{"compound": "RbSb2(C2O4)F5", "space_group": "P212121", "method": "r²SCAN", "m*_DOS (electrons) [m_e]": 10, "effective density of states for electrons at room temperature [per cm³]": 7.9e+20, "energy separation to the next conduction band [eV]": 0.00, "hole effective mass m_h* [m_e]": 2.5, "m_h* (DOS) [m_e]": 3.1, "VB effective density of states at room temperature [per cm³]": 1.4e+20}
{"compound": "CaIr2Al3", "space_group": "Cmcm", "method": "r²SCAN", "G [GPa]": 48.5, "Young's modulus [GPa]": 126, "negative ratio of transverse to axial strain": 0.30, "crystallographic density D_x [g/cm^3]": 7.72, "bulk modulus of elasticity [GPa]": 98.5, "universal anisotropy factor A_U": 1.4}